Calculated properties

Q: What does vdW-DF-cx give for OsOI2 [Immm]?
A: The volume is 23.8 Å³/atom.

Task: estimate the vdW-DF-cx result for MgCu2GeTe4 [I-42m] (at 4 GPa).
Answer: volume 27.2 Å³/atom